Simulation summary

formula  space group  system  method  remark  isotropic component of the aluminum-27 hyperfine interaction [MHz]  ²⁷Al anisotropic hyperfine constant b (A∥ = a + 2b) [MHz]
wurtzite AlN  P63mc  Ti on Al's site next to Zn on Al's site, charge -1, spin 1/2, about Cs symmetry, nucleus: Al with 4 N at 1.87 to 1.91 Å, 3.19 Å from the atom with the most spin, mean of 2 alike  hybrid DFT (HSE06)  the isotropic part lacks core polarization  9.45  0.92